PET-OMat-S (machine-learned potential) predicts that MnPtTe2 (space group Pmma) (+2% uniaxial strain along [100]) has a strain energy per atom of 2.151 meV/atom and a uniaxial stress (tension positive) of 1.512 GPa. GGA-PBEsol gives FeNiB2 (space group Amm2) (+2% uniaxial strain along [010], other dimensions held) (remark: doubtful) a strain energy per atom of 3.538 meV/atom. PET-OMAD-S (machine-learned potential) gives K2CuSb (potassium copper antimonide) (space group No. 63) (-1% biaxial strain in the (001) plane) a strain energy per atom of 0.699 meV/atom and an average in-plane stress (tensile positive) of -0.354 GPa. GGA-PBE predicts that GaAl2N3 (gallium aluminum nitride) (space group No. 8) (+3% uniaxial strain along [100], other dimensions held) has a strain energy per atom of 9.955 meV/atom and a uniaxial stress (tension positive) of 9.656 GPa. PET-OMAD-S (machine-learned potential) predicts that wolframite-type scandium niobate (+1% biaxial strain in the (001) plane) has a strain energy per atom of 2.078 meV/atom and an average in-plane stress (tensile positive) of 2.818 GPa. SevenNet-l3i5 (machine-learned potential) predicts that Zn5S3Se2 (space group No. 160) (+4.5% shear strain between [11-20] and [1-100]) has a strain energy per atom of 3.436 meV/atom and a σ_shear of 1.131 GPa. GGA-PBEsol gives Sc2In3AlN6 (space group Pm) (+1% uniaxial strain along [100]) a strain energy per atom of 0.962 meV/atom and a uniaxial stress (tension positive) of 2.815 GPa. GGA-PBE predicts that LuScTa2Se8 (space group Cm) (+3% biaxial strain in the (010) plane) has a strain energy per atom of 9.959 meV/atom and an average in-plane stress (tensile positive) of 1.813 GPa. PET-MAD-S 1.6 (machine-learned potential) gives cubic zinc sulfide (+2% uniaxial strain along [111]) a strain energy per atom of 2.800 meV/atom and a uniaxial stress (tension positive) of 2.318 GPa. HSE06+D3(BJ)-ATM predicts that HgZn3S3Te (space group No. 8) (-1.5% uniaxial strain along [001]) (remark: doubtful: it includes the strain energy of another functional's geometry) has a strain energy per atom of 0.136 meV/atom. EAM (force field) predicts that TiTaAl6 intermetallic (space group No. 65) (-2% biaxial strain in the (001) plane) (remark: doubtful: it relaxed to a cell whose proportions differ from the given one's by over 8%) has a strain energy per atom of 6.603 meV/atom and an average in-plane stress (tensile positive) of -3.251 GPa. GGA-PBE gives Pd6GeSi2 (space group No. 174) (-1% uniaxial strain along [0001]) a strain energy per atom of 0.343 meV/atom and a uniaxial stress (tension positive) of -0.644 GPa. rigid-ion Morse (force field) predicts that antiferrodistortive strontium titanate (+1.5% biaxial strain in the (001) plane) (remark: doubtful) has a strain energy per atom of 4.181 meV/atom and an average in-plane stress (tensile positive) of 3.607 GPa. GGA-PBEsol gives SrCa3F8 (space group Pm-3m) (+2% uniaxial strain along [111]) a strain energy per atom of 1.209 meV/atom and a uniaxial stress (tension positive) of 1.599 GPa. PET-MAD-S 1.6 (machine-learned potential) predicts that Sn3Ge4Te7 (space group No. 12) (-1.5% biaxial strain in the (010) plane) has a strain energy per atom of 3.591 meV/atom and an average in-plane stress (tensile positive) of -1.346 GPa. GGA-PBE gives YSc3O6 (yttrium scandium oxide) (space group No. 146) (+3% biaxial strain in the (11-20) plane) a strain energy per atom of 16.09 meV/atom and an average in-plane stress (tensile positive) of 6.765 GPa. PBE+D3(BJ) predicts that stannite copper zinc germanium selenide (+3% biaxial strain in the (001) plane, other dimensions held) has a strain energy per atom of 16.31 meV/atom and an average in-plane stress (tensile positive) of 3.696 GPa. MACE-MPA-0 (machine-learned potential) predicts that AuNiO2 (gold nickel oxide) (space group No. 194) (+3% uniaxial strain along [1-100], other dimensions held) has a strain energy per atom of 5.248 meV/atom and a uniaxial stress (tension positive) of 4.605 GPa. PET-MAD-S 1.6 (machine-learned potential) predicts that Ta2Nb2AsP3 (space group No. 8) (+2.4% biaxial strain in the (010) plane) has a strain energy per atom of 17.02 meV/atom and an average in-plane stress (tensile positive) of 6.837 GPa. MACE-MPA-0 (machine-learned potential) gives CoNiSi4 (cobalt nickel silicide) (space group No. 166) (-2% uniaxial strain along [11-20]) a strain energy per atom of 2.991 meV/atom and a uniaxial stress (tension positive) of -3.555 GPa. GFN1-xTB (tight binding) predicts that a sheet of Ti2S3Se (+1% uniaxial strain along a shortest lattice vector) has a strain energy per atom of 0.465 meV/atom and a uniaxial membrane stress (negative in compression) of 0.470 N/m. PET-MAD-S 1.6 (machine-learned potential) gives Zr2NbV2Re (space group C2/m) (+1.5% biaxial strain in the (010) plane) a strain energy per atom of 5.378 meV/atom and an average in-plane stress (tensile positive) of 3.175 GPa. PET-OMAD-S (machine-learned potential) gives Pd6Ge2Si (space group No. 174) (+0.75% shear strain between [0001] and [11-20]) a strain energy per atom of 0.181 meV/atom and a σ_shear of 0.545 GPa. r²SCAN gives fluorite ceria (+2% uniaxial strain along [110]) a strain energy per atom of 2.493 meV/atom and a uniaxial stress (tension positive) of 3.248 GPa.